At the r2SCAN level, Ag4FeIr3(SO4)8 in C2/m (remark: the magnetic order is undecided) shows a largest atomic moment of 3.92 μB, a magnetisation of 0.10 T and a lead of parallel spins over the best other order of 0.0 meV per magnetic atom. According to r2SCAN, SnCoMn2Ti4 in R-3m, no. 166 has a largest atomic moment of 2.83 μB, a magnetisation of 0.24 T, a size of the spin polarisation at Fermi level of 50 % and a lead of parallel spins over the best other order of 60 meV per magnetic atom. According to r²SCAN+rVV10, WVTi2 in Fm-3m, no. 225 has a largest atomic moment of 1.95 μB, a magnetisation of 0.54 T, a size of the spin polarisation at Fermi level of 1 % and a lead of parallel spins over the best other order of 69 meV per magnetic atom. According to r2SCAN, Bi15Co13Zr15 in I-4m2, no. 119 has a largest atomic moment of 0.38 μB, a magnetisation of 0.00 T, a size of the spin polarisation at Fermi level of 0.00 % and a lead of parallel spins over the best other order of -8 meV per magnetic atom.